| Compound | System | Theory | Nearest-neighbour Zr–O distance, charge state +1 [angstrom] | Zirconium displacement from the lattice site in the +1 charge state [angstrom] | Nearest-neighbour Zr–O distance, charge state 0 [angstrom] | Zirconium displacement from the lattice site in the 0 charge state [angstrom] |
|---|---|---|---|---|---|---|
| MgO | Zr substitutional on Mg | r2SCAN | 2.13 | 0.00 | 2.23 | 0.00 |